Calculated properties

Q: What does ωB97X-D3(BJ) give for the gas-phase oxidative addition of CH4 to RhCl3 to form RhH(CH3)Cl3 (remark: a species has a lower, rearranged form; a species is a high-lying triplet, not what would really form)?
A: The C-H distance (broken bond, in the product) is 2.90 Å, the C-H Mayer bond order (broken bond, in the product) is 0.00, the Rh-C distance (new bond in the product) is 2.02 Å, the Rh-C Mayer bond order (new bond in the product) is 0.98, the Rh-H distance (new bond in the product) is 1.54 Å and the Rh-H Mayer bond order (new bond in the product) is 0.84.

Q: What does ωB97X-D3(BJ) give for the gas-phase oxidative-addition TS for Mo(CH<sub>2</sub>CHCHCH<sub>2</sub>)<sub>2</sub> + CH<sub>4</sub> → MoH(CH<sub>2</sub>CHCHCH<sub>2</sub>)<sub>2</sub>(CH<sub>3</sub>) (S = 0 pathway, step 2 of 2)?
A: The C-H distance (bond that the reaction breaks) is 1.40 Å, the C-H Mayer bond order (bond that the reaction breaks) is 0.38, the Mo-C distance (bond that the reaction forms) is 2.32 Å, the Mo-C Mayer bond order (bond that the reaction forms) is 0.66, the Mo-H distance (bond that the reaction forms) is 1.69 Å and the Mo-H Mayer bond order (bond that the reaction forms) is 0.56.

Q: What does ωB97X-D3(BJ) give for the gas-phase oxidative addition Ru(cymene) + CH4 → RuH(cymene)(CH3) (cymene: p-cymene)?
A: The C-H distance (broken bond, in the product) is 2.39 Å, the C-H Mayer bond order (broken bond, in the product) is 0.05, the Ru-C distance (new bond in the product) is 2.06 Å, the Ru-C Mayer bond order (new bond in the product) is 0.98, the Ru-H distance (new bond in the product) is 1.61 Å and the Ru-H Mayer bond order (new bond in the product) is 0.90.

Task: estimate the ωB97X-D3(BJ) result for the reactant complex of the gas-phase abstraction Rh(C2H4)2(acac) + O → Rh(CH3C(O)CHC(CH2)O)(C2H4)2 + OH (triplet; acac: acetylacetonate).
Answer: C-H distance (bond that the reaction breaks) 1.10 Å, C-H Mayer bond order (bond that the reaction breaks) 0.95, O-H distance (bond that the reaction forms) 4.31 Å and O-H Mayer bond order (bond that the reaction forms) 0.00

Q: What does ωB97X-D3(BJ) give for the reactant complex of the gas-phase abstraction Ni(Me-amd)2 + H → Ni(CH3NC(CH3)NCH2)(Me-amd) + H2 (doublet; Me-amd: N,N'-dimethylacetamidinate)?
A: The C-H distance (bond that the reaction breaks) is 1.10 Å, the C-H Mayer bond order (bond that the reaction breaks) is 0.97, the H-H distance (bond that the reaction forms) is 2.94 Å and the H-H Mayer bond order (bond that the reaction forms) is 0.00.

Task: estimate the ωB97X-D3(BJ) result for the transition state of the gas-phase abstraction Rh(EtCp)(CO)2 + O → Rh(cyclo[C(CH2CH2)CHCHCHCH])(CO)2 + OH (triplet path).
Answer: C-H distance (breaking bond) 1.33 Å, C-H Mayer bond order (breaking bond) 0.52, O-H distance (forming bond) 1.16 Å and O-H Mayer bond order (forming bond) 0.54

Q: What does ωB97X-D3(BJ) give for the transition state of the gas-phase abstraction Rh(acac)3 + CH3 → Rh(CH3C(O)CHC(CH2)O)(acac)2 + CH4 (doublet path; acac: acetylacetonate)?
A: The C-H distance (breaking bond) is 1.30 Å, the C-H Mayer bond order (breaking bond) is 0.56, the C-H distance (forming bond) is 1.40 Å and the C-H Mayer bond order (forming bond) is 0.49.

Task: estimate the ωB97X-D3(BJ) result for the activated complex of the bimolecular gas-phase abstraction in which Hf(CH<sub>3</sub>O)<sub>4</sub> and NH<sub>2</sub> react to form Hf(CH<sub>3</sub>O)<sub>3</sub>(HCHO) and NH<sub>3</sub> (via the spin-doublet route).
Answer: C-H distance (breaking bond) 1.20 Å, C-H Mayer bond order (breaking bond) 0.72, N-H distance (forming bond) 1.55 Å and N-H Mayer bond order (forming bond) 0.27